Computed values

InGaZnO4 in a low-density amorphous state at 5.53 g/cm³, O atom (neighbours Zn at 1.87 Å (which has 4 O), Zn at 1.99 Å (5 O), In at 2.02 Å (5 O); 3.66 Å from the defect) at an O vacancy holding one H (charge -1; as H on metal; the missing O was bonded to 1 Ga and 2 Zn; nearest metals Zn at 1.8 Å, Zn at 2.5 Å, Ga at 2.7 Å, Zn at 3.4 Å and Ga at 3.8 Å); HSE06 ΔSCF on r2SCAN geometries (remark: not checked against measurements; a learned potential made the glass; metals trap two of the electrons, and in HSE06 such forms are almost never as stable as charge +1; without the cell's charged background, about 0.2 eV higher per unit of positive charge); ΔE_B(O 1s) with respect to the pristine-film O average -1.07 eV